First-principles data

| crystal | symmetry | case | method | result |
|---|---|---|---|---|
| AlCu3Ag4 | I4/mmm | +2.4% uniaxial strain along [001] | SevenNet-0 (machine-learned potential) | total energy per atom referenced to zero strain 0.990 meV/atom; tension-positive uniaxial stress 0.904 GPa |
| ReMo2WS8 | - | 2D slab, +2% uniaxial strain along a shortest lattice vector, other dimensions held | PET-MAD-S 1.6 (machine-learned potential) | total energy per atom referenced to zero strain 4.702 meV/atom; σ2D (uniaxial, tensile positive) 2.465 N/m |
| PtCdLa2O6 | R-3 | -2.4% uniaxial strain along [1-100] | PET-OMAD-S+D3(BJ) (machine-learned potential) | total energy per atom referenced to zero strain 2.938 meV/atom; tension-positive uniaxial stress -3.200 GPa |
| Ge3Sn2SeTe4 | Imm2 | +3% biaxial strain in the (001) plane, other dimensions held | DFT (PBEsol) | total energy per atom referenced to zero strain 17.06 meV/atom; average in-plane stress (tensile positive) 3.224 GPa |